r2SCAN+SOC gives In substituting for Mg in Mg2LaPt (Cmcm) (1 in 12) an electronic DOS in a window of about ±0.4 eV centered on the Fermi energy of 0.515 states/eV per atom.
SOGGA gives the (100) surface of Ni6SnSe2 (I4mm) (5.5 Å film) a work function φ of 4.63 eV.